* YPd5Ga (#123): PET-OMAD-S (machine-learned potential) lowest optical phonon at the zone centre (negative if imaginary) 91.34 cm⁻¹
* SrCdCu4O6 (#25): r2SCAN meta-GGA lowest optical phonon at the zone centre (negative if imaginary) 54.07 cm⁻¹
* ScIrGa5 (P4/mmm): HISS lowest optical phonon at the zone centre (negative if imaginary) 96.03 cm⁻¹
* Sc2Se2Te (#71): DFT-LDA lowest optical phonon at the zone centre (negative if imaginary) 49.36 cm⁻¹